zinc blende BP (#216), sodium-on-boron substitution, spin-1/2 defect with net charge +1, Na in an off-center position | r²SCAN (remark: rough, as its spin state depends on the k-points; rough, as an atom is too loosely held to be harmonic; its structure depends on the supercell's size) | k_stretch(Na–P) for the 2 nearest P neighbouring Na or its starting site: 8.6 eV/Å² | k_stretch(Na–P) for the 3rd closest P to Na among those adjacent to it or to its initial site: 8.2 eV/Å² | Na–P stretching force constant for the 4th nearest P among the neighbors of Na and of its initial site: 2.6 eV/Å²